Compound, Space group, Method, Formation energy from the elements [eV per atom], expt.
ordered Zr0.75Ti0.25Co2, R3m, r²SCAN, -0.2, -
MnAu5Ga, Cmcm, r²SCAN, -0.2, -
silver bismuth sulfide, C2/c, r²SCAN, -0.3, "AgBiS2 (phase not stated): formation enthalpy -118.6 kJ/mol (298 K, EMF)"
CoGa2Pd, P4/mmm, r²SCAN, -0.4, -
AuCa3Ni, C2/m, r²SCAN, -0.4, -
Ag4Al2Y, I4/mmm, r²SCAN, -0.3, -
Fe7Nb(PO4)12, P1, r2SCAN+U, -2.0, -
C15H6F4Hg2N2O, P21, r2SCAN+rVV10, -0.2, -
MgSc8Zr2, C2/m, r²SCAN, 0.0, -
C14H13NO2, P-1, r2SCAN+rVV10, -0.2, -
Al9Ba2Ni3, C2/c, r²SCAN, -0.3, -
Ge3NiRhSc, I4/mmm, r²SCAN, -0.6, -
InLaOY2, P4/mmm, r²SCAN, -1.5, -
AuPt2Zn5, I4/mmm, r²SCAN, -0.4, -
Cl8MnSr2Tl, P2/m, r2SCAN+U+rVV10, -1.9, -
CoH6K2Rb, Fm-3m, r²SCAN, -0.3, -
Al2Ni4YZn, R-3m, r²SCAN, -0.5, -
In3Sc2Sr, P4/mmm, r²SCAN, -0.5, -
Nb3InSn, P21/m, r²SCAN, -0.1, -
InLa4Zn2, R-3m, r²SCAN, -0.3, -
Mo3P2V, Immm, r²SCAN, -0.5, -
O4Se4TiU4, C2/m, r²SCAN, -2.6, -
Am2ClF6, C2/m, r²SCAN, -3.5, -
YPt4Ga2, P42/mnm, r²SCAN, -0.9, -